* Co3IrGa4 (Pmmm, #47): PET-OMat-S (machine-learned potential) volume 12.7 A^3/atom
* NaYTl2Cl6 (R-3, #148): DFT-PBEsol volume 28.9 A^3/atom
* SrAs2F8 (C2/m, #12): SevenNet-l3i5+D3(BJ) (machine-learned potential) volume 14.7 A^3/atom
* Sr2ZnSeO6 (Fm-3m, #225): BEEF-vdW volume 12.2 A^3/atom
* SnP2O6F2 (P-3): r2SCAN+D3(BJ) volume 13.1 A^3/atom
* AgCu5Zn4 (P4/mmm, #123): DFT-PBEsol volume 12.6 A^3/atom
* KAuC2 (P4/mmm, #123): BEEF-vdW volume 24.9 A^3/atom
* Hf3ScZn2Al6 (R3m, #160): DFT-r2SCAN volume 16.9 A^3/atom